Compound; System; Method; Remark; Co-H distance (center to ligand) [Å]; Shortest Co-C distance (center to ligand) [Å]; Longest Co-C distance (center to ligand) [Å]; H-Co-cod angle [degrees]
gaseous CoH(cod); name: (1,5-cyclooctadiene)hydridocobalt; ωB97X-D3(BJ); a ground state's spin is unsure; 1.608; 2.074; 2.453; 147